Q: What does HSE give for AgGaTeSe (I2₁2₁2₁)?
A: The calculated E_gap is 0.7 eV.

Q: What does HSE give for Mg₄SnGeO₈ (Cm)?
A: The mass density is 4.934 g/cc, the mean NN distance is 1.984 Å, the lattice parameter a is 9.770 Å, the unit-cell parameter b is 2.930 Å, the c is 9.799 Å and the ∠(a, c) of the conventional cell is 91.37 deg.

Q: What does HSE give for a zirconium atom occupying a titanium lattice site (Zr_Ti) in magnesium hexafluorotitanate (R3̄) (1 out of 4)?
A: The calculated largest eigenvalue gap in the neighborhood of the Fermi level is 6.870 eV and the calculated E_LUMO − E_HOMO is 6.870 eV.

Task: estimate the r²SCAN result for the (010) facet of BeZnTe₂ (Pmc2₁) (t_film = 21.4 Å).
Answer: E_surf 0.3 J m-2

Q: What does HSE give for substitutional rubidium on the potassium site in rhombohedral perovskite KNbO3 (1 out of 7) (remark: doubtful: it includes the strain energy of another functional's geometry)?
A: The ΔE_sub is 0.5 eV.

Task: estimate the r²SCAN result for Hf₂ZrRu₃Ge₂Si (Amm2).
Answer: density of states within about 0.4 eV of the Fermi energy 0.416 states/eV per atom

Q: What does SOGGA give for the (100) facet of YPtAu₂ (I4/mmm) (t_film = 4.1 Å)?
A: The E_vac − E_F is 4.0 eV.

Q: What does GGA-PBEsol give for the (10-10) surface of Ta2Mn3Si (P63/mmc) (12.5 Å film)?
A: The net magnetic moment μ is 0.6 μB per atom.

Q: What does GGA-PBEsol give for RbKNaCuF6 (F-43m)?
A: The enthalpy of formation is -2.3 eV per atom.

Q: What does r²SCAN give for V₃Mo₂Cr₄ (P3̄m1)?
A: The cell volume per atom is 13 Å³/atom.

Q: What does HISS give for the (001) facet of tin(II) sulfide (P2₁2₁2₁) (t_film = 13.9 Å)?
A: The conduction band minimum below the vacuum level is 3.3 eV.
Experimentally, SnS (Pnma) has an electron affinity of 3.65 eV (single crystal, 300 K, XPS and IPES).

Task: estimate the HSE result for a neutral C vacancy in LaCoC (P42/mmc) (24-atom cell) (remark: doubtful).
Answer: density of states within about 0.4 eV of the Fermi energy 0.274 states/eV per atom

Task: estimate the r²SCAN result for neutral vanadium on the tantalum site (site 2 of 2) in Ta₂NbV₃N₆ (P6̄) (36 atoms/cell).
Answer: mean outward displacement of first-shell atoms from the defect site -0.031 Å and maximum change in position of a host atom 0.036 Å

Q: What does r²SCAN give for the (112̄0) facet of AcCuF₆ (R3̄m) (t_film = 7.1 Å)?
A: The E_surf is 0.4 J m-2.

Q: What does r²SCAN give for a lithium atom occupying a magnesium lattice site (Li_Mg) (site 2 of 3) in Mg₃Cd₃SSe₅ (Cm) (1 out of 9)?
A: The calculated largest eigenvalue gap in the neighborhood of the Fermi level is 2.134 eV and the calculated E_LUMO − E_HOMO is 0.000 eV.

Q: What does HSE give for InBN2 (I-42d)?
A: The lattice parameter a is 4.486 Å, the c is 7.573 Å, the mass density is 6.696 g/cc, the mean NN distance is 1.747 Å and the closest atom–atom distance is 1.611 Å.